Computed values

non-crystalline Si18.4Al6.4B6.4Ca6.4O62.4 | r²SCAN with HSE06's shift (remark: a learned potential made the glass) | calculated Tauc gap: 6.89 eV | refractive index at 633 nm: 1.555
non-crystalline indium-germanium-tellurium-selenium (16 at.% In, 38 at.% Ge, 34 at.% Te and 12 at.% Se) | r²SCAN with HSE06's shift (remark: a learned potential made the glass; this method failed a lab check: Tauc gap, between like materials) | calculated Tauc gap: 0.360 eV
amorphous Si95Zr5 oxide | r²SCAN with HSE06's shift (remark: a learned potential made the glass) | calculated Tauc gap: 5.97 eV | refractive index at 633 nm: 1.489
non-crystalline Ta17.9Pb16.1Ti1.8O64.3 | r²SCAN with HSE06's shift (remark: a learned potential made the glass) | calculated Tauc gap: 3.89 eV | refractive index at 633 nm: 2.209
non-crystalline Ta27.3Si1.4O71.2 | r²SCAN with HSE06's shift (remark: a learned potential made the glass) | calculated Tauc gap: 4.76 eV | refractive index at 633 nm: 2.068
amorphous Si58K30Ge6P6 oxide | r²SCAN with HSE06's shift (remark: a learned potential made the glass) | calculated Tauc gap: 5.83 eV | refractive index at 633 nm: 1.491
non-crystalline germanium-tellurium-selenium-sulfur (21 at.% Ge, 29 at.% Te, 25 at.% Se and 25 at.% S) | r²SCAN with HSE06's shift (remark: a learned potential made the glass; this method failed a lab check: Tauc gap, between like materials) | calculated Tauc gap: 1.26 eV
non-crystalline Si25.5Zr8.9B2.6O44.2N18.9 | r²SCAN with HSE06's shift (remark: a learned potential made the glass) | calculated Tauc gap: 3.99 eV | refractive index at 633 nm: 1.815
amorphous Nb90Bi10 oxide | r²SCAN with HSE06's shift (remark: a learned potential made the glass) | calculated Tauc gap: 4.22 eV
non-crystalline silicon dioxide | r²SCAN with HSE06's shift (remark: a learned potential made the glass) | calculated Tauc gap: 8.11 eV | refractive index at 633 nm: 1.456
amorphous B53Y23Si19Al5 oxynitride with 43% N | r²SCAN with HSE06's shift (remark: a learned potential made the glass) | calculated Tauc gap: 4.72 eV | refractive index at 633 nm: 1.841
non-crystalline Hf21.8Si13.7Al3.5O30.5N30.5 | r²SCAN with HSE06's shift (remark: a learned potential made the glass) | calculated Tauc gap: 3.76 eV | refractive index at 633 nm: 2.188
non-crystalline Zr18.5Bi17.8O63.7 | r²SCAN with HSE06's shift (remark: a learned potential made the glass) | calculated Tauc gap: 3.66 eV | refractive index at 633 nm: 2.294
amorphous Zr50Ti30Bi20 oxide | r²SCAN with HSE06's shift (remark: a learned potential made the glass) | calculated Tauc gap: 3.87 eV | refractive index at 633 nm: 2.311
non-crystalline arsenic-antimony-tellurium-selenium (30 at.% As, 8 at.% Sb, 42 at.% Te and 20 at.% Se) | r²SCAN with HSE06's shift (remark: a learned potential made the glass; this method failed a lab check: Tauc gap, between like materials) | calculated Tauc gap: 0.935 eV
non-crystalline Si18.5B17.8O63.7 | r²SCAN with HSE06's shift (remark: a learned potential made the glass) | calculated Tauc gap: 8.12 eV | refractive index at 633 nm: 1.459
non-crystalline Si21.7B18.5O37.1N22.7 | r²SCAN with HSE06's shift (remark: a learned potential made the glass) | calculated Tauc gap: 5.14 eV | refractive index at 633 nm: 1.651
non-crystalline Si22.1Y7.8Al5.7O64.4 | r²SCAN with HSE06's shift (remark: a learned potential made the glass) | calculated Tauc gap: 6.46 eV | refractive index at 633 nm: 1.624
non-crystalline Si25.1Al12.4O50N12.5 | r²SCAN with HSE06's shift (remark: a learned potential made the glass) | calculated Tauc gap: 5.72 eV | refractive index at 633 nm: 1.640
non-crystalline Si29.9B6Al4O30.6N29.4 | r²SCAN with HSE06's shift (remark: a learned potential made the glass) | calculated Tauc gap: 5.21 eV | refractive index at 633 nm: 1.741
non-crystalline Ta16.5Bi14.9Ge1.7O66.9 | r²SCAN with HSE06's shift (remark: a learned potential made the glass) | calculated Tauc gap: 4.12 eV | refractive index at 633 nm: 2.235
non-crystalline Ti18.3Hf15O66.7 | r²SCAN with HSE06's shift (remark: a learned potential made the glass) | calculated Tauc gap: 4.17 eV | refractive index at 633 nm: 2.294
non-crystalline Si23.6B6.7Al4.9O64.7 | r²SCAN with HSE06's shift (remark: a learned potential made the glass) | calculated Tauc gap: 7.49 eV | refractive index at 633 nm: 1.462
non-crystalline antimony-selenium-sulfur (41 at.% Sb, 23 at.% Se and 36 at.% S) | r²SCAN with HSE06's shift (remark: a learned potential made the glass; this method failed a lab check: Tauc gap, between like materials) | calculated Tauc gap: 1.59 eV
non-crystalline Hf34.9Al1.9Si1.9O30.6N30.6 | r²SCAN with HSE06's shift (remark: a learned potential made the glass) | calculated Tauc gap: 3.37 eV | refractive index at 633 nm: 2.430
non-crystalline Zr17.1Nb14O69 | r²SCAN with HSE06's shift (remark: a learned potential made the glass) | calculated Tauc gap: 4.34 eV | refractive index at 633 nm: 2.210
non-crystalline Hf25.9Lu10.6O55.3N8.3 | r²SCAN with HSE06's shift (remark: a learned potential made the glass) | calculated Tauc gap: 4.23 eV | refractive index at 633 nm: 2.147
amorphous Ga25Si25S50 | r²SCAN with HSE06's shift (remark: a learned potential made the glass; this method failed a lab check: Tauc gap, between like materials) | calculated Tauc gap: 1.66 eV
non-crystalline arsenic-selenium-sulfur (15 at.% As, 73 at.% Se and 12 at.% S) | r²SCAN with HSE06's shift (remark: a learned potential made the glass; this method failed a lab check: Tauc gap, between like materials) | calculated Tauc gap: 1.49 eV
amorphous Si52B38P10 oxide | r²SCAN with HSE06's shift (remark: a learned potential made the glass) | calculated Tauc gap: 7.95 eV | refractive index at 633 nm: 1.458
non-crystalline Ti19.7Bi14.6Ba2.2O63.5 | r²SCAN with HSE06's shift (remark: a learned potential made the glass) | calculated Tauc gap: 3.68 eV | refractive index at 633 nm: 2.387
non-crystalline Hf22.7Lu12.8O64.5 | r²SCAN with HSE06's shift (remark: a learned potential made the glass) | calculated Tauc gap: 5.40 eV | refractive index at 633 nm: 2.055